Calculated properties

r²SCAN on HSE06 geometries run on cubic BN, (H_i + S_N) complex, charge +1, spin 1/2, about Cs symmetry, nucleus: B with 1 H at 1.34 Å, 2 N at 1.46 Å and 1 S at 1.72 Å, with the most spin (remark: this charge is never the stable one) finished: quadrupole coupling eQVzz/h of ¹¹B = 1.15 MHz, net spin on the atom (in its Voronoi cell) = 0.392 electrons